Q: What does GGA-PBEsol give for S GB diffusion, Σ5 (001) twist boundary in fcc Ir (remark: the same calculation in r2SCAN missed its lab check; may depend on the cell's width)?
A: The activation energy in the easiest direction minus the bulk value is -0.53 eV and the activation energy of the triple product sδD_gb minus that of bulk diffusion (easiest direction) is -2.15 eV.